First-principles data

thallium magnesium trichloride (TlMgCl3) (Pnma)
functional: r²SCAN+rVV10
V/N: 24.1 Å^3/atom